Computed values

| Formula | Symmetry | Functional | Ag-projected ⟨ωph⟩ [1/cm] | P-projected ⟨ωph⟩ [1/cm] | S-projected ⟨ωph⟩ [1/cm] |
|---|---|---|---|---|---|
| AgPS2 | R-3 | r²SCAN | 65 | 290 | 238 |